Sr2SiS4 (Ama2), neutral S vacancy (3-fold site), 28-atom cell; HSE06; mean outward shift of the defect site's first shell of neighbours -0.211 Å; largest shift of a host atom 0.375 Å
Ir3Y2Si5 (#15), aluminum dopant on a silicon site (AlSi) (site 1 of 3), 1-in-20 replacement; GGA-PBEsol; density of states within about 0.4 eV of the Fermi level 0.373 states/eV per atom
MoTi2Sb (#123); WC; calculated band gap 0.00 eV
Nb2Zr2C3 (#160), neutral native carbon interstitial (C_i), supercell size: 28 atoms; GGA-PBEsol; density of states within about 0.4 eV of the Fermi level 0.390 states/eV per atom
IrAsTe (100) (#31), 9.8 Å thick; LDA (remark: doubtful: it includes the strain energy of another functional's geometry); surface energy 1.57 J/m2
GaPt2Ti (#59), zinc dopant on a gallium site (ZnGa), 1-in-8 replacement; GGA-PBEsol; density of states within about 0.4 eV of the Fermi level 0.565 states/eV per atom
Ni2Pt3Co3 (#71); PET-OMat-S (machine-learned potential); volume 12.8 Å³/atom
monoclinic VTe2, 2D sheet, 1 layer thick; LDA; magnetic moment 0.34 μB/atom
1T-NbS2 (#164), bismuth dopant on a sulfur site (BiS), 1-in-18 replacement; MN15-L; density of states within about 0.4 eV of the Fermi level 0.453 states/eV per atom
TiTaMo4 (Cmmm), (010) surface, 19.1 Å film; rev-vdW-DF2; calculated band gap 0.00 eV
W3O8 (#13), molybdenum dopant on a tungsten site (MoW) (site 1 of 2), 1-in-12 replacement; r²SCAN+D3(BJ)-ATM; density of states within about 0.4 eV of the Fermi level 0.170 states/eV per atom; spin polarisation near the Fermi level 46.76 %; net spin moment of the cell 1.999 μB; largest spin moment on one atom 1.564 μB
Cu2CdGeSSe3 (Cm), (010) surface, 16.0 Å film; AM05; calculated band gap 0.57 eV